| Formula | Case | Functional | Remark | net per-cycle Ir growth at 100 °C [atoms/nm²] | net per-cycle Ir growth at 200 °C [atoms/nm²] | net per-cycle Ir growth at 300 °C [atoms/nm²] | net per-cycle Ir growth at 400 °C [atoms/nm²] |
|---|---|---|---|---|---|---|---|
| thermal ALD of Ir on Ir(111) from Ir(EtCp)(chd), then HCOOH | doses: 10 Pa for 2 s then 100 Pa for 10 s, with 5 s purges, chd: 1,3-cyclohexadiene | a mean-field microkinetic model on RPBE//rev-vdW-DF2 (worse than guessing on published processes) | this model missed its lab check; the model has no sink for the precursor's carbon, so any that stays limits growth; no growth of Ir; that may be false, as this functional puts deposition too far uphill | 0.00 | 0.00 | 0.00 | 0.00 |